First-principles data

Q: What does LAK on r2SCAN geometries give for an O atom (bonded to 1 Ga and 2 Zn at 1.89 to 1.95 Å) in gallium zinc oxide (amorphous, 5 Ga per 1 Zn) (quenched sample no. 3, free of defects) (remark: such values missed their lab check; a learned potential made the glass)?
A: The C_Q (e²qQ/h) of ¹⁷O is 3.11 MHz.

Q: What does LAK on r2SCAN geometries give for an O atom (bonded to 1 In and 2 Ga at 1.84 to 2.23 Å) in In-Ga-Zn oxide (amorphous, 2:3:1 metal atomic ratio) (quenched sample no. 5, free of defects) (remark: such values missed their lab check; a learned potential made the glass)?
A: The C_Q (e²qQ/h) of ¹⁷O is 5.52 MHz.

Q: What does HSE06 on r2SCAN geometries give for an O atom (neighbours Ga at 1.85 Å (which has 3 O), Ga at 1.92 Å (5 O), Ga at 1.99 Å (5 O); 3.5 Å from the defect) at an O vacancy holding one H (charge -1; as H on metal; the missing O was bonded to 2 Ga and 2 Zn; nearest metals Ga at 1.8 Å, Zn at 2.1 Å, Zn at 2.1 Å, Ga at 2.4 Å and Ga at 3.3 Å) in gallium zinc oxide (amorphous, 2 Ga per 1 Zn) (remark: such values missed their lab check; a learned potential made the glass; metals trap two of the electrons; includes a lasting rearrangement of the glass)?
A: The C_Q (e²qQ/h) of ¹⁷O is 3.61 MHz and the quadrupole asymmetry parameter η is 0.61.

Q: What does DFT-r2SCAN give for an O atom (bonded to 1 Ga and 2 Zn; 2.73 Å from the defect) at an O vacancy (charge 0; the missing O was bonded to 2 Ga and 1 Zn; nearest metals Ga at 1.4 Å, Zn at 1.8 Å, Ga at 2.0 Å, Zn at 3.1 Å and Zn at 3.2 Å) in gallium zinc oxide (amorphous, 1 Ga per 1 Zn) (remark: such values missed their lab check; a learned potential made the glass)?
A: The C_Q (e²qQ/h) of ¹⁷O is 5.35 MHz and the quadrupole asymmetry parameter η is 0.22.

Task: estimate the LAK on r2SCAN geometries result for an O atom (bonded to 2 In and 1 Zn at 1.94 to 2.22 Å) in amorphous In-Ga-Zn oxide (In:Ga:Zn = 5:1:6) (defect-free, quenched sample 7) (remark: such values missed their lab check; a learned potential made the glass; the sign means little, as η is near 1).
Answer: C_Q (e²qQ/h) of ¹⁷O 2.40 MHz

Task: estimate the LAK on r2SCAN geometries result for an O atom (bonded to 2 In and 1 Ga; 3.52 Å from the defect) at interstitial H (charge -1; as a hydroxyl; nearest metals Zn at 2.3 Å, In at 2.4 Å, In at 2.5 Å, In at 3.0 Å and In at 3.2 Å) in In-Ga-Zn oxide (amorphous, 3:1:1 metal atomic ratio) (remark: such values missed their lab check; a learned potential made the glass; it may ionize in a larger cell; metals trap two of the electrons, and in HSE06 such forms are almost never as stable as charge +1).
Answer: C_Q (e²qQ/h) of ¹⁷O 4.34 MHz

Q: What does DFT-r2SCAN give for an O atom (bonded to 1 In, 1 Ga and 1 Zn; 3.20 Å from the defect) at interstitial H (charge -1; as H on metal; nearest metals Ga at 1.6 Å, In at 1.9 Å, Zn at 2.7 Å, Zn at 3.0 Å and Ga at 3.2 Å) in In-Ga-Zn oxide (amorphous, 2:1:3 metal atomic ratio) (remark: such values missed their lab check; a learned potential made the glass; usually not the lowest form at this charge)?
A: The C_Q (e²qQ/h) of ¹⁷O is 4.63 MHz and the quadrupole asymmetry parameter η is 0.71.

Task: estimate the DFT-r2SCAN result for an O atom (bonded to 1 In and 2 Ga; 3.68 Å from the defect) at interstitial H (charge -1; as H on metal; nearest metals Ga at 1.8 Å, In at 2.0 Å, In at 2.7 Å, Ga at 3.2 Å and In at 3.4 Å) in indium gallium oxide (amorphous, 1 In per 2 Ga) (remark: such values missed their lab check; a learned potential made the glass; usually not the lowest form at this charge).
Answer: C_Q (e²qQ/h) of ¹⁷O 5.59 MHz and quadrupole asymmetry parameter η 0.12

Q: What does DFT-r2SCAN give for an O atom (neighbours In at 2.03 Å (which has 5 O), In at 2.07 Å (5 O), In at 2.10 Å (6 O); 2.58 Å from the defect) at an O vacancy with one H 4.6 Å away (charge +1; as H on metal; the missing O was bonded to 1 In and 3 Zn; the metals nearest to the vacant site are Zn at 1.9 Å, Zn at 2.3 Å, In at 2.6 Å, Zn at 2.9 Å and Ga at 3.2 Å) in amorphous InGaZnO4 (cooled at 270 K/ps) (remark: such values missed their lab check; a learned potential made the glass; includes a lasting rearrangement of the glass)?
A: The C_Q (e²qQ/h) of ¹⁷O is 5.12 MHz and the quadrupole asymmetry parameter η is 0.31.

Q: What does DFT-r2SCAN give for an O atom (bonded to 4 Zn; 3.57 Å from the defect) at interstitial H (charge -1; as a hydroxyl; nearest metals Zn at 2.7 Å, In at 2.7 Å, Zn at 2.8 Å, Zn at 3.1 Å and Zn at 3.1 Å) in amorphous In-Zn oxide (In:Zn = 1:2) (remark: such values missed their lab check; a learned potential made the glass; it may ionize in a larger cell; metals trap two of the electrons, and in HSE06 such forms are almost never as stable as charge +1; includes a lasting rearrangement of the glass; the sign means little, as η is near 1)?
A: The C_Q (e²qQ/h) of ¹⁷O is -2.65 MHz and the quadrupole asymmetry parameter η is 0.93.

Q: What does DFT-r2SCAN give for an O atom (bonded to 1 In, 1 Ga and 1 Zn; 3.00 Å from the defect) at an O vacancy (charge +2; the missing O was bonded to 2 In and 1 Ga; nearest metals In at 2.3 Å, In at 2.3 Å, Ga at 3.2 Å, Ga at 3.3 Å and Ga at 3.3 Å) in In-Ga-Zn oxide (amorphous, 1:1:2 metal atomic ratio) (remark: such values missed their lab check; a learned potential made the glass; includes a lasting rearrangement of the glass)?
A: The C_Q (e²qQ/h) of ¹⁷O is 5.14 MHz and the quadrupole asymmetry parameter η is 0.36.

Q: What does HSE06 on r2SCAN geometries give for an O atom (bonded to 4 In; 3.74 Å from the defect) at an O vacancy (charge 0; the missing O was bonded to 3 In; nearest metals In at 1.6 Å, In at 2.2 Å, In at 2.6 Å, In at 2.8 Å and Ga at 3.0 Å) in indium gallium oxide (amorphous, 3 In per 1 Ga) (remark: such values missed their lab check; a learned potential made the glass)?
A: The C_Q (e²qQ/h) of ¹⁷O is 2.70 MHz.

Q: What does LAK on r2SCAN geometries give for an O atom (bonded to 4 In at 2.10 to 2.32 Å) in amorphous In2O3 (defect-free, quenched sample 5) (remark: such values missed their lab check; a learned potential made the glass)?
A: The C_Q (e²qQ/h) of ¹⁷O is 2.48 MHz.

Task: estimate the DFT-r2SCAN result for an O atom (bonded to 1 Ga and 2 Zn; 3.44 Å from the defect) at an O vacancy with one H 3.9 Å away (charge -1; as H on metal; the missing O was bonded to 4 Zn; the metals nearest to the vacant site are Zn at 1.6 Å, Zn at 1.8 Å, Zn at 1.9 Å, Zn at 2.1 Å and Zn at 2.9 Å) in amorphous Ga-Zn oxide (Ga:Zn = 1:2) (remark: such values missed their lab check; a learned potential made the glass; it may ionize in a larger cell; metals trap two of the electrons, and in HSE06 such forms are almost never as stable as charge +1).
Answer: C_Q (e²qQ/h) of ¹⁷O 3.91 MHz and quadrupole asymmetry parameter η 0.85

Q: What does LAK on r2SCAN geometries give for an O atom (bonded to 3 Ga; 2.67 Å from the defect) at an O vacancy holding one H (charge +1; as H on metal; the missing O was bonded to 3 Ga; nearest metals Ga at 1.5 Å, Ga at 1.9 Å, Ga at 3.4 Å, Ga at 3.6 Å and Ga at 3.6 Å) in indium gallium oxide (amorphous, 1 In per 5 Ga) (remark: such values missed their lab check; a learned potential made the glass; includes a lasting rearrangement of the glass)?
A: The C_Q (e²qQ/h) of ¹⁷O is 4.81 MHz.

Q: What does DFT-r2SCAN give for an O atom (bonded to 1 Ga and 2 Zn; to 1 Ga and 3 Zn without the defect; 3.21 Å from the defect) at interstitial H (charge -1; as H on metal; nearest metals Zn at 1.6 Å, Zn at 1.8 Å, Ga at 2.5 Å, Zn at 3.1 Å and Zn at 3.3 Å) in In-Ga-Zn oxide (amorphous, 1:3:6 metal atomic ratio) (remark: such values missed their lab check; a learned potential made the glass; usually not the lowest form at this charge)?
A: The C_Q (e²qQ/h) of ¹⁷O is 3.20 MHz and the quadrupole asymmetry parameter η is 0.70.

Q: What does LAK on r2SCAN geometries give for an O atom (bonded to 2 Ga and 1 Zn; 3.06 Å from the defect) at interstitial H (charge -1; as H on metal; nearest metals Ga at 1.5 Å, Ga at 2.6 Å, Ga at 2.8 Å, Ga at 3.4 Å and Zn at 3.4 Å) in In-Ga-Zn oxide (amorphous, 1:2:1 metal atomic ratio) (remark: such values missed their lab check; a learned potential made the glass; usually not the lowest form at this charge; includes a lasting rearrangement of the glass)?
A: The C_Q (e²qQ/h) of ¹⁷O is 4.31 MHz.

Q: What does r2SCAN with semicore states give for an O atom (bonded to 2 In, 1 Ga and 1 Zn at 1.87 to 2.15 Å) in In-Ga-Zn oxide (amorphous, 4:1:1 metal atomic ratio) (quenched sample no. 5, free of defects) (remark: such values missed their lab check; a learned potential made the glass)?
A: The C_Q (e²qQ/h) of ¹⁷O is 3.26 MHz.

Task: estimate the LAK on r2SCAN geometries result for an O atom (bonded to 3 In and 1 Zn; 3.61 Å from the defect) at an O vacancy holding two H (charge 0; as two H on metals; the missing O was bonded to 1 In and 2 Zn; nearest metals Zn at 2.0 Å, In at 2.1 Å, Zn at 2.3 Å, In at 3.4 Å and In at 3.4 Å) in indium zinc oxide (amorphous, 2 In per 1 Zn) (remark: such values missed their lab check; a learned potential made the glass; the sign means little, as η is near 1).
Answer: C_Q (e²qQ/h) of ¹⁷O -0.41 MHz

Task: estimate the DFT-r2SCAN result for an O atom (bonded to 2 In and 1 Ga; to 2 In and 2 Ga without the defect; 3.94 Å from the defect) at an O vacancy with one H 4.3 Å away (charge -1; as H on metal; the missing O was bonded to 2 In and 1 Ga; the metals nearest to the vacant site are In at 1.8 Å, In at 2.0 Å, In at 2.2 Å, In at 2.3 Å and In at 3.8 Å) in amorphous In-Ga oxide (In:Ga = 2:1) (remark: such values missed their lab check; a learned potential made the glass; it may ionize in a larger cell; metals trap two of the electrons, and in HSE06 such forms are almost never as stable as charge +1).
Answer: C_Q (e²qQ/h) of ¹⁷O 2.78 MHz and quadrupole asymmetry parameter η 0.85

Task: estimate the LAK on r2SCAN geometries result for an O atom (of a hydroxyl; neighbours In at 2.07 Å (which has 5 O), In at 2.30 Å (6 O), In at 2.47 Å (6 O); H at 1.010 Å; 1.01 Å from the defect) at interstitial H (charge +1; as a hydroxyl; nearest metals In at 2.6 Å, Zn at 2.6 Å, In at 2.6 Å, In at 2.7 Å and In at 3.2 Å) in indium zinc oxide (amorphous, 1 In per 1 Zn) (remark: such values missed their lab check; a learned potential made the glass).
Answer: C_Q (e²qQ/h) of ¹⁷O 4.12 MHz and quadrupole asymmetry parameter η 0.68

Task: estimate the r2SCAN with semicore states result for an O atom (bonded to 3 In at 2.03 to 2.26 Å) in amorphous In-Ga-Zn oxide (In:Ga:Zn = 5:1:3) (defect-free, quenched sample 5) (remark: such values missed their lab check; a learned potential made the glass).
Answer: C_Q (e²qQ/h) of ¹⁷O 4.07 MHz

Task: estimate the LAK on r2SCAN geometries result for an O atom (bonded to 2 In and 1 Ga; 3.12 Å from the defect) at an O vacancy (charge 0; the missing O was bonded to 3 In and 1 Ga; nearest metals In at 1.9 Å, In at 2.1 Å, In at 2.4 Å, Ga at 2.4 Å and Ga at 3.7 Å) in In-Ga-Zn oxide (amorphous, 3:2:1 metal atomic ratio) (remark: such values missed their lab check; a learned potential made the glass; it may ionize in a larger cell).
Answer: C_Q (e²qQ/h) of ¹⁷O 4.82 MHz

Task: estimate the LAK on r2SCAN geometries result for an O atom (bonded to 3 In and 1 Zn at 2.09 to 2.14 Å) in indium zinc oxide (amorphous, 5 In per 1 Zn) (quenched sample no. 3, free of defects) (remark: such values missed their lab check; a learned potential made the glass).
Answer: C_Q (e²qQ/h) of ¹⁷O 1.64 MHz

Task: estimate the HSE06 on r2SCAN geometries result for an O atom (bonded to 2 In and 1 Ga; 3.65 Å from the defect) at interstitial H (charge +1; as a hydroxyl; nearest metals Ga at 2.4 Å, Ga at 2.5 Å, Ga at 2.5 Å, Ga at 2.6 Å and In at 3.2 Å) in amorphous In-Ga oxide (In:Ga = 1:1) (remark: such values missed their lab check; a learned potential made the glass).
Answer: C_Q (e²qQ/h) of ¹⁷O 5.57 MHz

Task: estimate the LAK on r2SCAN geometries result for an O atom (of a hydroxyl; neighbours Zn at 1.92 Å (which has 3 O), Zn at 2.06 Å (4 O), Ga at 2.22 Å (6 O); H at 0.968 Å; 0.97 Å from the defect) at an O vacancy holding two H (charge +2; as one H on metal and a hydroxyl; the missing O was bonded to 1 In, 1 Ga and 2 Zn; nearest metals Zn at 1.9 Å, Zn at 2.0 Å, Ga at 2.2 Å, In at 2.4 Å and Ga at 3.5 Å) in In-Ga-Zn oxide (amorphous, 1:4:1 metal atomic ratio) (remark: such values missed their lab check; a learned potential made the glass; the structure isn't a minimum in HSE06).
Answer: C_Q (e²qQ/h) of ¹⁷O -7.02 MHz and quadrupole asymmetry parameter η 0.55

Q: What does r2SCAN with semicore states give for an O atom (bonded to 4 Zn at 1.94 to 2.03 Å) (the higher in coupling of 2 such) in indium zinc oxide (amorphous, 1 In per 5 Zn) (quenched sample no. 5, free of defects) (remark: such values missed their lab check; a learned potential made the glass)?
A: The C_Q (e²qQ/h) of ¹⁷O is -0.96 MHz.